{"formula": "orthorhombic Cu₁₁Ga", "sg": "Cmmm", "xc": "r2SCAN", "mean Bader charge (Cu) [e]": -0.02, "mean Bader charge (Ga) [e]": 0.27}